According to r²SCAN, SrCaPt2Zn (Imm2, #44) has a mean atomic volume of 22 Å³ per atom.
At the r2SCAN+rVV10 level, Sr3In2Cl8 (C2/m, #12) shows a mean atomic volume of 35 Å³ per atom.
At the r²SCAN level, ErYCu2O4 (P-3m1) shows a mean atomic volume of 15 Å³ per atom.
According to r2SCAN+rVV10, CaLaBiTe (R3m, #160) has a mean atomic volume of 35 Å³ per atom.
At the r2SCAN+U level, TlAlVF6 (Imma, #74) shows a mean atomic volume of 14 Å³ per atom.
According to r²SCAN, Ti3Pt3Al2 (P63/mcm, #193) has a mean atomic volume of 16 Å³ per atom.
According to r²SCAN, Ti2VNi (P4/mmm, #123) has a mean atomic volume of 14 Å³ per atom.
At the r2SCAN+rVV10 level, LaZnGeBr (R-3m, #166) shows a mean atomic volume of 27 Å³ per atom.
At the r2SCAN+U level, In2UBr6 (P21/c, #14) shows a mean atomic volume of 37 Å³ per atom.
According to r²SCAN, Au8InSb2 (P-1, #2) has a mean atomic volume of 21 Å³ per atom.
According to r²SCAN, BaSm2FeS5 (I4/mcm, #140) has a mean atomic volume of 23 Å³ per atom.
According to r2SCAN+rVV10, Zr2At5Cl (Amm2, #38) has a mean atomic volume of 40 Å³ per atom.